Calculated properties

Formula	Symmetry	Case	Theory	Remark	Result
LaFeSi	P4/nmm, No. 129	(101)-oriented surface, 10.5 Å thin film	GGA-PBE	doubtful	density of states within about 0.2 eV of the Fermi energy 0.945 states/eV per atom
YAl<sub>2</sub>Ge<sub>2</sub>	P-3m1, No. 164	(11-20)-oriented surface, 8.5 Å thin film	GGA-PBEsol	-	density of states within about 0.2 eV of the Fermi energy 0.588 states/eV per atom
yttrium nickel borocarbide (YNi<sub>2</sub>B<sub>2</sub>C)	I4/mmm, No. 139	(100)-oriented surface, 7.1 Å thin film	LDA	-	density of states within about 0.2 eV of the Fermi energy 0.482 states/eV per atom
GaAl<sub>2</sub>	C2/c, No. 15	(001)-oriented surface, 6.9 Å thin film	LDA	doubtful	density of states within about 0.2 eV of the Fermi energy 0.317 states/eV per atom
nickel diantimonide (NiSb<sub>2</sub>)	Pnnm, No. 58	(010)-oriented surface, 12.7 Å thin film	GGA-PBEsol	-	density of states within about 0.2 eV of the Fermi energy 0.552 states/eV per atom
ordered Si<sub>0.5</sub>Sn<sub>0.5</sub>	P3m1, No. 156	-	LDA	-	density of states within about 0.2 eV of the Fermi energy 0.162 states/eV per atom
A7 antimony	-	(0001)-oriented surface, 7.4 Å thin film	LDA	-	density of states within about 0.2 eV of the Fermi energy 0.117 states/eV per atom
SrAg<sub>2</sub>Si<sub>2</sub>	I4/mmm, No. 139	-	GGA-PBEsol	-	density of states within about 0.2 eV of the Fermi energy 0.282 states/eV per atom
Pt<sub>3</sub>Se<sub>4</sub>Te<sub>2</sub>	P3m1, No. 156	-	LDA	-	density of states within about 0.2 eV of the Fermi energy 0.348 states/eV per atom
PdAu	P4/nmm, No. 129	-	GGA-PBE	doubtful	density of states within about 0.2 eV of the Fermi energy 0.828 states/eV per atom
ordered Sn<sub>0.25</sub>Ge<sub>0.75</sub>	C2/m, No. 12	-	GGA-PBE	-	density of states within about 0.2 eV of the Fermi energy 0.084 states/eV per atom
ordered W<sub>0.25</sub>Mo<sub>0.75</sub>	R-3m, No. 166	(0001)-oriented surface, 4.6 Å thin film	LDA	doubtful	density of states within about 0.2 eV of the Fermi energy 0.711 states/eV per atom
aluminum (Al)	-	slab cut parallel to the (0001) plane, around 7 angstroms thick, outermost aluminum swapped out for indium	GGA-PBE	doubtful	density of states within about 0.2 eV of the Fermi energy 0.418 states/eV per atom
ordered Sn<sub>0.5</sub>Ge<sub>0.5</sub>	P-6m2, No. 187	(0001)-oriented surface, slab thickness 21.6 Å, H-passivated	LDA	-	density of states within about 0.2 eV of the Fermi energy 0.018 states/eV per atom; γ (relative to bulk and molecular H<sub>2</sub>) 0.293 J/m²
CaPtGa	Pnma	(010) surface, 4.4 Å film	GGA-PBEsol	doubtful	density of states within about 0.2 eV of the Fermi energy 0.403 states/eV per atom
Y2C electride	R-3m	(11-20) surface, 7.2 Å film	GGA-PBE	-	density of states within about 0.2 eV of the Fermi energy 0.893 states/eV per atom
dicopper antimonide (Cu<sub>2</sub>Sb)	-	slab cut parallel to the (100) plane, thickness ≈ 8 Å	r²SCAN	-	density of states within about 0.2 eV of the Fermi energy 0.365 states/eV per atom
HfSnS<sub>2</sub>Se<sub>2</sub>	P2/m, No. 10	isolated sheet, number of layers: 2	LDA	-	density of states within about 0.2 eV of the Fermi energy 0.226 states/eV per atom
FePtNi<sub>2</sub>	Pmmm, No. 47	-	LDA	-	density of states within about 0.2 eV of the Fermi energy 1.109 states/eV per atom; avg. Fermi velocity v<sub>F</sub> 2.605 10⁵ m/s; spin polarization ratio near the Fermi energy -51.93 %; maximum local spin moment 2.822 μ_B
NiGe	-	(100) film, about 8 Å thick	GGA-PBEsol	-	density of states within about 0.2 eV of the Fermi energy 0.569 states/eV per atom
tantalum disulfide (TaS<sub>2</sub>)	R-3m, No. 166	-	r2SCAN+rVV10	-	density of states within about 0.2 eV of the Fermi energy 0.509 states/eV per atom
tetragonal cesium superoxide	I4/mmm, No. 139	(100)-oriented surface, 4.5 Å thin film	r²SCAN	-	density of states within about 0.2 eV of the Fermi energy 2.110 states/eV per atom
silver (Ag)	-	(001)-oriented surface, 10.3 Å thin film	r²SCAN	-	density of states within about 0.2 eV of the Fermi energy 0.245 states/eV per atom
tungsten (W)	-	(111)-oriented surface, 4.6 Å thin film	LDA	doubtful	density of states within about 0.2 eV of the Fermi energy 0.599 states/eV per atom
epsilon-tantalum nitride	P-62m, No. 189	(10-10)-oriented surface, 16.5 Å thin film	GGA-PBE	-	density of states within about 0.2 eV of the Fermi energy 0.243 states/eV per atom
B2 FeRh	Pm-3m	(110) surface, 6.3 Å film	GGA-PBEsol	-	density of states within about 0.2 eV of the Fermi energy 0.890 states/eV per atom; spin polarization ratio near the Fermi energy -44.01 %; maximum local spin moment 3.153 μ_B
alpha-tin monoxide	-	-	LDA	-	density of states within about 0.2 eV of the Fermi energy 0.051 states/eV per atom
GeSi<sub>2</sub>C<sub>2</sub>Sn	Imm2, No. 44	(100)-oriented surface, 9.3 Å thin film	rev-vdW-DF2	-	density of states within about 0.2 eV of the Fermi energy 0.239 states/eV per atom
Cu<sub>2</sub>ZrP<sub>2</sub>	P-3m1, No. 164	-	revPBE	-	density of states within about 0.2 eV of the Fermi energy 0.136 states/eV per atom
Au<sub>3</sub>AgIn	P3m1, No. 156	(11-20)-oriented surface, 4.6 Å thin film	r²SCAN	doubtful	density of states within about 0.2 eV of the Fermi energy 0.261 states/eV per atom
W<sub>2</sub>FeB<sub>2</sub>	Immm, No. 71	(100)-oriented surface, 9.5 Å thin film	GGA-PBE	doubtful	density of states within about 0.2 eV of the Fermi energy 0.718 states/eV per atom; spin polarization ratio near the Fermi energy -20.76 %; maximum local spin moment 2.354 μ_B
TiTaC	R3m, No. 160	-	GGA-PBE	-	density of states within about 0.2 eV of the Fermi energy 0.671 states/eV per atom; avg. Fermi velocity v<sub>F</sub> 3.605 10⁵ m/s